I⁺ fragment ion production via e⁻ + VCl₃I → VCl₃ + I⁺ + 2e⁻ in the gas phase; B2GP-PLYP-D3(BJ)//ωB97X-D3(BJ) (remark: not checked against measurements; includes a large, rough spin-orbit shift); 0 K thermochemical limit for the reaction 12.44 eV
adsorbed SiH₃(NiPr₂) on bare Mo(110), coverage 0.89 per nm², intact; vdW-DF2 (remark: at best metastable, as a reacted form is lower in r2SCAN+rVV10); shortest Si_ads–Mo_surf bond distance 2.63 Å
amorphous In-Ga-Zn oxide (In:Ga:Zn = 10:1:1), O atom (bonded to 4 In; 3.53 Å from the defect) at interstitial H (charge +1; as a hydroxyl; nearest metals In at 2.5 Å, In at 2.6 Å, In at 2.6 Å, In at 2.9 Å and In at 3.1 Å); HSE06 on r2SCAN geometries (remark: such values missed their lab check; a learned potential made the glass); ¹⁷O quadrupole coupling constant (C_Q) 2.77 MHz
3C-SiC (F-43m), La on C's site, charge +3, La relaxed off the site; r2SCAN + T-matrix (remark: not checked against measurements; the defect's scattering is probably a little low; a weak resonance can come from the cell's size); ν_res for phonon scattering 3.0 THz
ligand-transfer intermediate in the gas-phase reaction RhCl(PF₃)₂ + Al(CH₃)₃ → Rh(CH₃)(PF₃)₂ + Al(CH₃)₂Cl, singlet, with both the old and the new bonds; PW6B95-D3(BJ)//ωB97X-D3(BJ) (remark: not checked against measurements); relative enthalpy ΔH at 298 K (isolated reactants taken as zero) -168.7 kJ/mol
intermediate in the aqueous cleavage of the Si-H bond of Si(GeH3)2(SiH3)-H (a cluster model of SiGe) by HF, 3 further explicit waters, etchant at 1 mol/L, associative path; at this point: adduct; B3LYP-D4/C-PCM; Si–H(leaving group) distance 1.489 Å; Si-F bond length (entering group) 1.879 Å; angle θ between the newly formed bond and the bond to the leaving group (LG) 87 °
isolated Cl⁰–Xe⁰ atom pair, lowest electronic state found; scalar-relativistic r2SCAN; HOMO level at 2 Å separation -3.88 eV; HOMO level at 2.2 Å separation -5.13 eV; HOMO level at 2.4 Å separation -6.20 eV; HOMO level at 2.6 Å separation -7.07 eV; HOMO level at 2.8 Å separation -7.57 eV
ZrCl₄/r-SnO₂(110) (clean), coverage 0.78 per nm², intact; HSE06-D3//r2SCAN+rVV10 (remark: not checked against measurements; partly dissociated, with a bond stretched by over 18%; depends on the slab's thickness; at best metastable, as a reacted form is lower in r2SCAN+rVV10); Ead (negative values indicate attraction to the surface) -3.53 eV
hydroxyl-covered monoclinic HfO₂(-111) with OH densities of 2.3 nm⁻² (terminal) and 2.3 nm⁻² (bridging), surface O atom (bonded to 2 Hf, and to Hf of the adsorbate; 0.6 Å below the adsorbate-free surface's top heavy atom) beside the adsorbed product of the step O-HfBr3* + H2O → O-HfBr2(OH)* + HBr (earlier: HfBr4 binds at O-H and loses Br as HBr), coverage 0.76 per nm²; r2SCAN+rVV10 (remark: the product may have lower forms); shortest O–Hf bond length 2.13 Å; longest O–Hf bond 2.24 Å; substrate–adsorbate bond distance d(O–Hf) 2.00 Å
one sulfur atom on defect-free free-standing hexagonal bilayer SiO₂, at the transition state for passing through; HSE06-D3(BJ) on r2SCAN+rVV10 geometries; M_tot (spin) 2 μ_B; calculated zone-center energy gap in a periodic sheet of 84 atoms 2.69 eV
NH₂- and H-passivated Si(100)-2×1 (one of each per dimer, NH₂ lining one side of the row and H the other), C atom (in C2H4O2; bonded to 3 H and C) of reacted acetic acid (inserted into a surface Si-Si bond), coverage 0.85 per nm²; r2SCAN+rVV10 (remark: other products may be lower); shortest C–H bond length 1.09 Å; longest C–H bond 1.10 Å; bond length d(C-C) 1.52 Å; vertical offset Δz from the highest non-H atom of the pre-adsorption surface 1.1 Å
MgCl₂(10-14) slab, reaction Mg* + 2 Cl* + H2(g) → Mg vacancy + MgHCl(g) + HCl(g) at a top Mg atom (originally bonded to 5 Cl), 1.56 nm² cell; r2SCAN+rVV10 (remark: this method missed its lab check on which materials etch); overall reaction energy per atom removed 5.27 eV
polar orthorhombic HfO₂ (space group 29) with cation-site Fe at 12.5% and compensating O vacancies on 3.12% of the O sublattice, stress-free, one quasi-random Hf28Fe4O62 cell, lowest unconstrained path found for polarization reversal in 32 formula units; r2SCAN+rVV10 (remark: the saddle is unconfirmed); VTS per cation 33.12 Å^3; calculated bandgap (at the transition state) 1.88 eV
wurtzite GaN, Y incorporated on the Ga sublattice, neutral, 1e20 defects/cm³, averaged over directions; PBEsol (partly with r2SCAN force constants) + T-matrix and Boltzmann transport (remark: the same calculation in r2SCAN missed its lab check; from a small supercell, whose images affect the defect strongly); lattice contribution to thermal conductivity at 300 K including boundary scattering with Lb = 20 nm 17.1 W m-1 K-1; lattice contribution to thermal conductivity at 300 K including boundary scattering with Lb = 100 nm 39.4 W m-1 K-1; lattice contribution to thermal conductivity at 300 K including boundary scattering with Lb = 1000 nm 73.1 W m-1 K-1
single Rh adatom on a free-standing h-BN monolayer containing a single N vacancy; rev-vdW-DF2 on r2SCAN+rVV10 geometries (remark: the same calculation in r2SCAN+rVV10 missed its lab check); maximum binding energy over all sites, relative to the free atom (positive = bound) 7.59 eV; ETS (through-sheet penetration, free atom = 0) -3.57 eV; ΔE_min (ref. adatom on pristine sheet) -6.26 eV; transition-state energy for passing through the sheet, relative to an adatom on the pristine sheet -2.24 eV
CaF2 (Fm-3m), fluorite-type structure, in tension along [100], other stresses relaxed; r²SCAN (remark: past the first instability in r2SCAN); transverse strain perpendicular to the loading direction and to [010] at 42.5% tensile strain -1.1 %; transverse strain perpendicular to the loading direction and to [010] at 45% tensile strain -0.6 %; transverse strain perpendicular to the loading direction and to [010] at 47.5% tensile strain -0.1 %; transverse strain perpendicular to the loading direction and to [010] at 50% tensile strain 0.4 %; transverse strain perpendicular to the loading direction and to [010] at 52.5% tensile strain 1.0 %; transverse strain perpendicular to the loading direction and to [010] at 55% tensile strain 1.6 %
unsupported (0001) nanosheet of 6 cation layers taken from the wurtzite polymorph of AlN (P6_3mc), 2×2 cell, with 2 × (NH2⁻ added on the positive face and H⁺ added on the negative face) per 33 Å² cell; r2SCAN+rVV10 (remark: not checked against measurements; unsure, as the film's gap is nearly or fully closed in r2SCAN+rVV10; rough); energy of an S = 1 state with respect to the S = 0 state 3.7 eV
the gas-phase dissociation ReO3⁻ → ReO2⁻ + O; ωB97M-V//ωB97X-D3(BJ) (remark: not checked against measurements); 0 K dissociation energy 7.38 eV
homogeneous gas-phase silylation step Si(OCH₃)₄ + SiH₄ → CH₃OSi(OCH₃)(SiH₃)OCH₃ + CH₃OH; ωB97M-V//ωB97X-D3(BJ) (remark: not checked against measurements); molar reaction enthalpy ΔrH at T = 298 K 140.9 kJ/mol; Gibbs free energy change for the reaction at 100 °C and 1 bar 124.4 kJ/mol; Gibbs free energy change for the reaction at 200 °C and 1 bar 119.7 kJ/mol; Gibbs free energy change for the reaction at 300 °C and 1 bar 115.0 kJ/mol; Gibbs free energy change for the reaction at 400 °C and 1 bar 110.2 kJ/mol
gaseous [GaMe2(vinyl)]2; PBE0-D3(BJ); closest Ga-C separation between the central atom and its ligands 1.964 Å; r_max(Ga–C), central atom to ligand 2.175 Å; intrinsic atomic orbital partial charge on the central gallium 0.80 e; net Bader charge on the Ga center 1.32 e; central atom–central atom distance 2.634 Å
Ru (P6₃/mmc, No. 194), self-supporting film (orientation (0001), thickness 2.99 nm), 14 atomic layers, with 7.9 O atoms/nm² adsorbed in an ordered layer on the top face, 300 K, current along [1-100]; PBEsol on rescaled r2SCAN geometries (remark: not checked against measurements; a slightly lower magnetic state may exist); ballistic Landauer conductance per unit width at μ − EF = -0.2 eV 51.4 G₀/nm; ballistic Landauer conductance per unit width at μ − EF = -0.1 eV 50.6 G₀/nm; ballistic Landauer conductance per unit width at μ − EF = +0.1 eV 52.2 G₀/nm; ballistic Landauer conductance per unit width at μ − EF = +0.2 eV 52.8 G₀/nm
SiH₂I₂ on Si-terminated C54-TiSi₂(111); rev-vdW-DF2 (remark: a pose with a barely broken bond is lower; some starts fell apart, so it may be short-lived); ΔZPE of adsorption 0.01 eV; q_ads (Bader) 0.00 e; change in work function due to adsorption of one adsorbate per 1.36 nm² -0.33 eV; highest adsorbate normal-mode frequency (harmonic approximation) 2185 cm^-1
gas-phase ion-pair formation e⁻ + InMe2(OH2) → InMe2⁻ + H2O⁺ + e⁻; r2SCAN-D4//ωB97X-D3(BJ) (remark: not checked against measurements); 0 K thermochemical limit for the reaction 11.51 eV
adsorbate-free CoSi₂(111) cut to expose an intact Si-Co-Si sandwich layer, F atom (in FS; bonded to S) of reacted SF4 (split into FS (on Co and Si) and 3 × F (on Si)), coverage 0.91 per nm²; RPBE ΔSCF on r2SCAN+rVV10 geometries (remark: not checked against measurements; other products may be lower); F 1s BE shift (adsorbate-free surface's work function added, ref. average of the inequivalent S-bonded F atoms in SF₄ gas) -4.34 eV
amorphous oxide with a metal composition of In:Ga:Zn = 1:4:1, In atom (bonded to 5 O at 2.08 to 2.22 Å), defect-free, quenched sample 2; r²SCAN (remark: such values missed their lab check, which had only other elements; a learned potential made the glass); indium-115 quadrupolar coupling C_Q -202 MHz; EFG asymmetry parameter η 0.79
gaseous Co(CO)(NO)(SMe2)⁻, doublet, anion of: carbonyl(dimethyl sulfide)(nitrosyl)cobalt; ωB97X-D3(BJ); r(Co-C) (center to ligand) 1.751 Å; Co–N interatomic distance 1.755 Å; Co–S interatomic distance 2.226 Å; θ_C-Co-N 150 °; θ_C-Co-S 102 °; θ_N-Co-S 108 °
amorphous SiO₂ surface bearing 4.1 OH groups per nm², reaction O-H* + WF6 → O-WF5* + HF at a full inhibitor layer of acetic acid (bound by AcOH + OH* → C2H3O2* + H2O; 3.4 per nm²), 1.45 nm² cell, gas at 10 Pa; transition-state theory on rev-vdW-DF2//r2SCAN+rVV10 (remark: not checked against measurements; one patch of a glass that a learned potential made; the slab has a lower form; with estimated vibrations); log10 of the first-order rate constant for reaction of the adsorbed species, in s⁻¹, at 400 °C -3.4
anatase (TiO₂), Zn incorporated on the Ti sublattice, in the growth that favours it most, with chemical potentials relative to the elements of -2.29 eV for Zn and -7.8 eV for Ti; r2SCAN with HSE06 band edges (remark: not checked against measurements); charge-state +1 formation energy (EF at the VB maximum) 2.57 eV; charge-state -2 formation energy (EF at the VB maximum) 5.80 eV; formation energy with the Fermi level at midgap 2.17 eV
ion-pair production in the gas phase (e + GaCl₂(PH₃) → PH₃⁺ + GaCl₂⁻ + e); CCSD(T)//ωB97X-D3(BJ) (remark: not checked against measurements); 0 K thermochemical limit for the reaction 7.15 eV
the gas-phase dissociative ionization e⁻ + TaOBr → TaO + Br⁺ + 2 e⁻; r2SCAN-D4//ωB97X-D3(BJ) (remark: not checked against measurements; a ground state's spin is unsure); 0 K thermochemical limit for the reaction 15.85 eV
diffusion of the Si self-interstitial along the coincidence interface of Si-terminated NiSi2(111) with Si-terminated 3C-SiC(111), matched at 9:13 surface cells, rotated by 13.9°, SiC strained by 2.9% and 2.9%; r²SCAN (remark: this method missed its lab check; an idealized interface; a path might leave an antisite behind; the defect's lowest form includes an antisite, and might come apart); lowest activation energy for migration along the boundary minus that in the bulk 0.82 eV; migration barrier in the easiest direction minus the bulk's, plus the segregation energy -1.89 eV
HfO₂:Ce (Pca2₁, Ce on 6.25% of cation sites), (001) film at 0% biaxial strain, one quasi-random Hf30Ce2O64 cell, uniform polarization reversal with the polar and spacer layers swapping roles; HSE06 on r2SCAN+rVV10 geometries (remark: not checked against measurements); ferroelectric switching barrier 69.9 meV per formula unit